r2SCAN+rVV10 run on HfSiO₄ (amorphous), reaction Hf-O + H2O → Hf-OH + H-O of one molecule with one Hf-O bond, at one 2.01 Å bond picked for a low transition state, with the attacked Hf bonded to 6 O, and the leaving O to 1 Si and 1 Hf at an angle of 103° to the bond, with the molecule beside it, before it reacts (remark: a learned potential made the glass; other bonds change too) finished: distance of the departing oxygen atom from the attacked hafnium atom = 2.12 Å, separation between the Hf under attack and the incoming molecule's O = 2.53 Å, d(O_molecule–H_transferred) = 1.01 Å, O(leaving)–H(transferred) distance = 1.65 Å
r2SCAN+rVV10 run on HfO₂ (amorphous), reaction Hf-O + H2 → Hf-H + H-O of one molecule with one Hf-O bond, at one 2.17 Å bond picked as typical, with the attacked Hf bonded to 7 O, and the leaving O to 4 Hf at angles of 101°, 106° and 130° to the bond, at the transition state (remark: a learned potential made the glass; the attacked bond doesn't fully break) finished: distance of the departing oxygen atom from the attacked hafnium atom = 2.15 Å, Hf–H attack distance (target atom to the attacking atom of the molecule) = 1.92 Å, interatomic distance between the reacting molecule's attacking H and the migrating H = 1.54 Å, O(leaving)–H(transferred) distance = 1.01 Å